Computed values

TASK on r2SCAN geometries gives MgZnO<sub>2</sub> (Pmc21) with 6.25% of the Mg sites occupied by Zr (1.3×10²¹ cm⁻³) (non-SOC calculation, ordered alloy host at its undoped r2SCAN lattice constants, periodic neutral impurity array) (remark: not checked against measurements) a mean energy of the lowest Zr d level in the conduction band (above the valence band edge) of 5.47 eV, a bottom of the lowest Zr d level in the conduction band (above the valence band edge) of 5.39 eV, a top of the lowest Zr d level in the conduction band (above the valence band edge) of 5.64 eV, a filling of the lowest Zr d level in the conduction band of 0.0 % and a share on Zr of the lowest Zr d level in the conduction band of 73 %.